Simulation summary

amorphous SiBCN with 8% H (modelled as Si28B24N54C8H10), reaction B-C + HBr → B-Br + H-C of one molecule with one B-C bond, at one 1.57 Å bond picked as typical, with the attacked B bonded to 2 N and 1 C, and the leaving C to 2 B and 2 Si at angles of 108°, 113° and 114° to the bond; r2SCAN+rVV10 (remark: not checked against measurements; the glass is a bond-switching model; this glass's gap and easiest reactions may be those of defects); energy of the pre-reaction complex relative to the gas-phase molecule and the bare glass: 2.20 eV
hexagonal lanthanum sesquioxide (space group P-3m1, no. 164), N_O-Hf_La associate, charge 0, at a 4-fold site of O, C3v symmetry; HSE06 at r2SCAN's lattice; length of the defect's N-Hf bond: 1.944 Å
La_i in amorphous GeO2, charge +1, Fermi level at mid-gap, mean over cells' lowest sites; r2SCAN (remark: not checked against measurements; a learned potential made the glass); solution energy relative to bulk La: -6.69 eV; solution energy relative to an isolated La atom: -10.62 eV
c-Ge (Fd-3m) at a substitutional O doping level of 3.4×10²⁰ cm⁻³ (atomic fraction 0.781%), periodic array of neutral dopants, at the undoped r2SCAN lattice, site symmetry mm2, no spin-orbit coupling, conduction band edge taken at L; TASK on r2SCAN geometries (remark: not checked against measurements; another form is close in energy, and other methods may prefer it; its carriers are neither clearly free nor bound); ΔE_CBM (doped minus undoped, host cores aligned): 0.022 eV; unfolded weight at the conduction band edge Ec: 89 %; atom-projected weight of O at the conduction band edge EC: 0.2 %
Ga-Zn-O in the amorphous phase (Ga:Zn at. ratio 1:1), Ga atom (bonded to 4 O; 3.52 Å from the defect) at an O vacancy (charge 0; the missing O was bonded to 2 Ga and 1 Zn; nearest metals Ga at 1.4 Å, Zn at 1.8 Å, Ga at 2.0 Å, Zn at 3.1 Å and Zn at 3.2 Å); r2SCAN (remark: not checked against measurements; a learned potential made the glass; with the core hole its sign may differ); initial-state contribution to the Ga 1s binding energy shift from the average over Ga atoms in the defect-free film: -0.25 eV; initial-state chemical shift of the Ga 1s XPS binding energy from the same atom's defect-free value: 0.04 eV
InP (space group F-43m), interstitial H at the P core of the 30° Shockley partial, Burgers vector 1/6⟨112⟩, line along ⟨110⟩, glide plane (111), core structure: glide set, with its core atoms paired along the line, one defect per 16.7 Å of line; HSE06 on r2SCAN geometries (remark: the same calculation in r2SCAN missed its lab check in Si; includes the potential of a charged line, which depends on the cell); defect–dislocation binding energy at EF = EV + 0.55 eV, positive for attraction: 0.42 eV; defect–dislocation binding energy at EF = EV + 1.29 eV, positive for attraction: 1.90 eV
reaction Rh(cod)(Cp)* → Rh(cod)* + (Cp)* on Rh(211) precovered with 7.9 O per nm², 1.78 nm² cell, cod: 1,5-cyclooctadiene; optB88-vdW//rev-vdW-DF2 (remark: the same calculation in rev-vdW-DF2 missed its lab check on clean surfaces' barriers; the surface itself rearranges; the layer rearranges into a higher form than its reference, and a lower one may exist; an adsorbate's ring lies on the surface, and has nearly left its metal; the top lies below the separated reactants or products); reaction barrier measured from the adsorbed reactant: -0.05 eV
(101)-oriented alpha-cristobalite SiO2 with 4.9 Q3 Si-OH surface sites per nm², band of the bend of CH bonded to two C and Ru (the 6th highest in wavenumber of 8 such; one mode per cell) at the reacting site after the step Ru(chd)(CO)3 → Ru(chd)(CO)2* + CO (chd = 1,3-cyclohexadiene), 1.6 nm² cell; r2SCAN+rVV10 (remark: such values missed their lab check in r2SCAN+rVV10; the product may have lower forms); wave number (harmonic): 973 cm⁻¹
delafossite platinum cobalt oxide; r2SCAN + spin-orbit coupling + Boltzmann transport (remark: the same calculation in r2SCAN missed its lab check); phonon-limited electrical resistivity along a at 295 K: 2.20 μΩ·cm; phonon-limited electrical resistivity along c at 295 K: 5420 μΩ·cm; phonon-limited electrical resistivity at 295 K, averaged over directions: 3.30 μΩ·cm
pristine tantalum (110) substrate, Si atom (in SiH; bonded to H, and to 4 Ta of the surface) of reacted SiH4 (split into SiH (on Ta) and 3 × H (on Ta)), coverage 0.81 per nm²; PBEsol ΔSCF on r2SCAN+rVV10 geometries (remark: its lab check passed, but had no case like this; other products may be lower); Si 2p3/2 core-level binding energy (CLBE, Fermi-level reference, aligned to one measured peak): 98.49 eV
bare β-Ga2O3 (010) surface, surface Ga atom (bonded to 3 O, and to F of the adsorbate; 0.1 Å below the adsorbate-free surface's top heavy atom; one of 3 alike) beside intact adsorbed MoF6, coverage 0.73 per nm²; PBEsol ΔSCF on r2SCAN+rVV10 geometries (remark: its lab check passed, but had no case like this; the surface is metastable, as it has a lower form; partly dissociated, with a bond stretched by over 18%; its calibration, in a metal, may not carry over; at best metastable, as a reacted form is lower; a bond of the surface opens); Ga 2p3/2 BE (vs. E_vac of the adsorbate-free surface, one-point calibration to experiment): 1122.82 eV
otherwise pristine AlAs(110) surface, reaction CH3* + H* → CH4(g) (recombinative desorption) at two bonded surface atoms (Al-CH3 and As-H), 1.36 nm² cell; rev-vdW-DF2//r2SCAN+rVV10 (remark: r2SCAN+rVV10 missed its lab check on barriers; a higher saddle may lie on the way); reaction barrier: 1.28 eV; reverse activation barrier Ea,r with respect to the adsorbed products: 1.46 eV